compound	space group	case	method	result	observed
CuSc2Te2F4	#141	-	r²SCAN+rVV10	volumetric mass density 4.81 g/cm^3; E_coh per atom 5.12 eV/atom; N(EF) 0.171 per eV per atom	-
Y2MoN3	#6	-	r2SCAN	volumetric mass density 6.79 g/cm^3; decomposition energy (negative if stable) 62 meV/atom; E_coh per atom 6.17 eV/atom; N(EF) 0.10 per eV per atom	-
CrB-type YGe	Cmcm	-	r2SCAN	volumetric mass density 5.90 g/cm^3; E_coh per atom 4.98 eV/atom; N(EF) 0.444 per eV per atom	-
Nb5B2N2	#65	-	r2SCAN	volumetric mass density 7.84 g/cm^3; decomposition energy (negative if stable) 108 meV/atom; E_coh per atom 6.93 eV/atom; N(EF) 0.40 per eV per atom	-
ScNiAs	Pnma	-	r²SCAN+rVV10	volumetric mass density 6.59 g/cm^3; decomposition energy (negative if stable) -37 meV/atom; E_coh per atom 5.17 eV/atom; N(EF) 0.05 per eV per atom	-
Ga3VO6	C2/c	-	r²SCAN+U	volumetric mass density 5.53 g/cm^3; decomposition energy (negative if stable) 8 meV/atom	-
MgZrTe3	#62	-	r²SCAN+rVV10	volumetric mass density 4.96 g/cm^3; E_coh per atom 4.01 eV/atom	-
CuMnOSe	#59	-	r2SCAN	volumetric mass density 5.89 g/cm^3; decomposition energy (negative if stable) 63 meV/atom; E_coh per atom 4.18 eV/atom; N(EF) 0.42 per eV per atom	-
cubic perovskite SRO	-	-	r2SCAN	volumetric mass density 6.44 g/cm^3; decomposition energy (negative if stable) 26 meV/atom; E_coh per atom 5.35 eV/atom; N(EF) 0.23 per eV per atom	SrRuO3 (orthorhombic, Pnma): density = 6.484 g/cm³
TiVN2	#166	-	r2SCAN	volumetric mass density 5.68 g/cm^3; decomposition energy (negative if stable) 27 meV/atom; E_coh per atom 6.36 eV/atom; N(EF) 0.12 per eV per atom	-
W3Se5S5	#4	-	r²SCAN+rVV10	volumetric mass density 6.22 g/cm^3; decomposition energy (negative if stable) 23 meV/atom; E_coh per atom 4.74 eV/atom	-
NiFeAl2S5	#12	-	r²SCAN+rVV10	volumetric mass density 3.27 g/cm^3; decomposition energy (negative if stable) 49 meV/atom; E_coh per atom 4.52 eV/atom; N(EF) 0.18 per eV per atom	-
Au2IrWSe6	#1	-	r²SCAN+rVV10	volumetric mass density 8.77 g/cm^3; decomposition energy (negative if stable) 143 meV/atom; E_coh per atom 4.20 eV/atom; N(EF) 0.30 per eV per atom	-
SnSe7	#1	-	r²SCAN+rVV10	volumetric mass density 4.80 g/cm^3; decomposition energy (negative if stable) 37 meV/atom; E_coh per atom 2.93 eV/atom; N(EF) 0.03 per eV per atom	-
Zr3NbOs3Si2	P-62m	-	r2SCAN	volumetric mass density 10.81 g/cm^3; E_coh per atom 7.04 eV/atom; N(EF) 0.601 per eV per atom	-
WAlSi2	#136	-	r2SCAN	volumetric mass density 6.31 g/cm^3; E_coh per atom 5.11 eV/atom; N(EF) 0.028 per eV per atom	-
BaCaPd2O5	#2	-	r2SCAN	volumetric mass density 5.57 g/cm^3; decomposition energy (negative if stable) 101 meV/atom; E_coh per atom 4.65 eV/atom	-
AuSe2	#61	no spin	optB86b-vdW	volumetric mass density 8.29 g/cm^3; N(EF) 0.56 per eV per atom	-
ScAl3C3	#61	-	r2SCAN	volumetric mass density 3.33 g/cm^3; decomposition energy (negative if stable) -84 meV/atom; E_coh per atom 5.88 eV/atom	-
BaTiAs2	#15	-	r2SCAN	volumetric mass density 4.68 g/cm^3; decomposition energy (negative if stable) 131 meV/atom; E_coh per atom 4.19 eV/atom; N(EF) 0.05 per eV per atom	-
Ge2Si2Te3	#166	-	optB86b-vdW	volumetric mass density 5.18 g/cm^3; decomposition energy (negative if stable) 109 meV/atom; N(EF) 0.06 per eV per atom	-
AuV3O6	#12	-	r²SCAN+U	volumetric mass density 6.83 g/cm^3; decomposition energy (negative if stable) 42 meV/atom; N(EF) 0.08 per eV per atom	-
MgTi2VN4	#13	-	r2SCAN	volumetric mass density 4.96 g/cm^3; decomposition energy (negative if stable) 9 meV/atom; E_coh per atom 5.97 eV/atom; N(EF) 0.13 per eV per atom	-
V2Pd4Cu	#71	-	r2SCAN	volumetric mass density 9.95 g/cm^3; decomposition energy (negative if stable) 6 meV/atom; E_coh per atom 4.50 eV/atom; N(EF) 0.54 per eV per atom	-